With r2SCAN, we obtain for an O4 Ta1 Y1(11-1) slab in P2_1/c (O termination above O and O, from the bulk band edges) an electron affinity (EA) of 3.77 eV. Calculations on a Cd1 S1 Se1 Zn1(10-10) slab in P3m1 (CdSe termination above ZnS, from the bulk band edges) with r2SCAN yield an electron affinity (EA) of 4.25 eV.